First-principles data

Within r²SCAN, HfTa2Nb2C5 in Cm is found to have a formation energy of -0.82 eV/atom. A 2D slab of ordered InSe0.75S0.25 was studied in PBEsol (remark: doubtful: it includes the strain energy of another functional's geometry), where its formation energy equals -0.48 eV/atom. WMoS3O in Amm2 was studied in revTPSS (remark: doubtful: it includes the strain energy of another functional's geometry), where its formation energy equals -0.64 eV/atom. A 2D slab of MoSeTe in R3m (1 layer) was studied in PET-OMAD-S+D3(BJ) (machine-learned potential), where its formation energy equals -0.26 eV/atom. Pb4SnS4Se in I4mm was studied in PBEsol (remark: doubtful: it includes the strain energy of another functional's geometry), where its formation energy equals -0.52 eV/atom. KLiTaNbO6 in F-43m was studied in PBEsol, where its formation energy equals -2.64 eV/atom. CuAl2-type Zr2Rh was studied in LDA (remark: doubtful: it includes the strain energy of another functional's geometry), where its formation energy equals -0.55 eV/atom. ThWB4 in Cmmm was studied in revTPSS (remark: doubtful: it includes the strain energy of another functional's geometry), where its formation energy equals -0.61 eV/atom. CsRbCd2Br6 in Fm-3m was studied in PBE+D3(BJ), where its formation energy equals -1.43 eV/atom. La4Mn2FeCoSn4 in I-42m was studied in PBE, where its formation energy equals -0.37 eV/atom. Be2Zn3O5 in Imm2 was studied in LAK (remark: doubtful: it includes the strain energy of another functional's geometry), where its formation energy equals -2.15 eV/atom. Within PBE+D3(BJ), GaIn3O6 in Cm (remark: doubtful: it includes the strain energy of another functional's geometry) is found to have a formation energy of -1.62 eV/atom. Mn4Co3IrSi4 in Pm was studied in r²SCAN+rVV10 (remark: doubtful: it includes the strain energy of another functional's geometry), where its formation energy equals -0.48 eV/atom. TaMo3S8 in Imm2 was studied in PBE+D3(BJ), where its formation energy equals -1.04 eV/atom. Within PET-MAD-S 1.6 (machine-learned potential), NbV2C3 in Immm is found to have a formation energy of -0.59 eV/atom. Within PBE+D3(BJ), GaAl2N3 in Cmc21 (remark: doubtful: it includes the strain energy of another functional's geometry) is found to have a formation energy of -1.33 eV/atom. Within PBEsol, Sn3CGe2 in P3m1 is found to have a formation energy of 0.49 eV/atom. Within PBE+D3(BJ), a 2D slab of BiSbTe3 in P21/m (1 layer) is found to have a formation energy of -0.08 eV/atom. ordered ScAl0.5Ga1.5 in R-3m was studied in LDA (remark: doubtful: it includes the strain energy of another functional's geometry), where its formation energy equals -0.58 eV/atom. Experiment gives AlN (P63mc) a formation enthalpy of -318 kJ/mol (298.15 K). zinc-blende AlN was studied in PBE (remark: doubtful: it includes the strain energy of another functional's geometry), where its formation energy equals -1.38 eV/atom. ordered Ge1.5Si1.5N4 in R-3m was studied in PBE, where its formation energy equals -0.33 eV/atom. Within PBE+D3(BJ), a 2D slab of InGa5Se6 in Cm (1 layer) is found to have a formation energy of -0.49 eV/atom. Sc8AlInN10 in P2/m was studied in LDA, where its formation energy equals -1.98 eV/atom. Within LDA, Cs2Rb3KBr6 in Cmmm is found to have a formation energy of -2.15 eV/atom. Within PET-OMAD-S (machine-learned potential), TiMoN in I-4m2 is found to have a formation energy of -0.98 eV/atom. Within LDA, Hf3As2 in C2/m (remark: doubtful: it includes the strain energy of another functional's geometry) is found to have a formation energy of -0.92 eV/atom. Within PET-OMat-S (machine-learned potential), Al2NP in P3m1 is found to have a formation energy of -0.71 eV/atom. Ga3PAsSb in P3m1 was studied in MACE-MPA-0 (machine-learned potential), where its formation energy equals -0.27 eV/atom. ordered In0.8Ga0.2P in Imm2 was studied in PBEsol, where its formation energy equals -0.23 eV/atom. Within PET-OMAD-S (machine-learned potential), MgZnSi2N4 in Pc is found to have a formation energy of -1.12 eV/atom. WGeSi in Cm was studied in PET-OMat-S (machine-learned potential), where its formation energy equals -0.10 eV/atom. LuTe in P63/mmc was studied in PBEsol, where its formation energy equals -1.19 eV/atom.